crystal, space group, method, volume per atom [A^3/atom]
LaPd6Ga4, "P-6m2, no. 187", r²SCAN, 16.7
Rb2Pd3P2, "C2, no. 5", r2SCAN+rVV10, 25.1